First-principles data

| Compound | Symmetry | System | Method | Remark | Result |
|---|---|---|---|---|---|
| germanium in place of an tantalum atom in amorphous Ta₇₅Si₂₅ | - | average over sites | r²SCAN | a learned potential made the glass | Bader charge of Ge -0.83 e; Bader volume of Ge 17.6 Å³; magnetic moment of Ge 0 μB; distance from Ge to its nearest atom 2.50 Å |
| cubic HfN | Fm-3m, No. 225 | vacancy-assisted Ge migration, occupying the N lattice site, associated with a missing N atom | r²SCAN | - | Bader charge of Ge (at the transition state) -1.51 e; magnetic moment of Ge (at the transition state) 0 μB; relaxation volume (at the transition state) 18.5 Å³; shortest Ge-Hf distance (at the transition state) 2.24 Å |
| α-quartz GeO₂ | P3₁21, No. 152 | P dopant on a Ge site neighboring a vacancy on the O sublattice, charge -1, atom: Ge with 3 O at 1.77 to 1.79 Å and 1 Ge at 2.48 Å, 1.4 Å from the defect | r²SCAN | the vacancy's electrons may be shared out unevenly | Bader charge of Ge (ground state) 1.90 e; change in the Bader charge of Ge (from the perfect crystal) -0.62 e |
| Ge(100)-(2×1) with one OH and one H coadsorbed on each dimer in a non-alternating arrangement along the row | - | surface Ge atom (bonded to 3 Ge, and to Cl of the adsorbate; 1.7 Å below the adsorbate-free surface's top heavy atom) beside reacted Cl2 (split into Cl (on Ge) and Cl (with no bond to the surface)), adsorbed at an areal density of 0.78/nm² | r2SCAN on r2SCAN+rVV10 geometries | other products may be lower | Bader charge of Ge (ground state) 0.44 e; Bader charge of Ge (with the core hole, counting its charge) 0.19 e |
| additional germanium atom in the amorphous Ta₂O₅ matrix | - | charge state +4, averaged over cells | r²SCAN | a learned potential made the glass | Bader charge of Ge (at the transition state of migration) 2.49 e; net spin moment (at the transition state of migration) 0.0 μB; distance from Ge to its nearest atom (at the transition state of migration) 1.74 Å; strain energy of the glass (at the transition state of migration) 8.65 eV |
| cubic Y₂O₃ | Ia-3, No. 206 | Ge dopant on an Y site neighboring an interstitial H atom, charge +2, on the Y site with 6 O at 2.25 to 2.33 Å, atom: Ge with 4 O at 1.80 to 1.83 Å, part of the defect | r²SCAN | - | Bader charge of Ge (ground state) 2.39 e |
| trigonal Ta₂C | P-3m1, No. 164 | one extra Ge atom, having replaced one C by kick-out, that C pushed off its site | r²SCAN | - | Bader charge of Ge -1.00 e; magnetic moment of Ge 0 μB; relaxation volume 16.1 Å³; shortest Ge-Ta distance 2.35 Å; shortest Ge-C distance 2.57 Å |
| beta-Ga₂O₃ | - | Be dopant on a Ga site neighboring a Ge dopant on a Ga site, charge 0, on the Ga site with 4 O at 1.84 to 1.87 Å, atom: Ge with 4 O at 1.76 to 1.79 Å, part of the defect | r²SCAN | - | Bader charge of Ge (ground state) 2.44 e |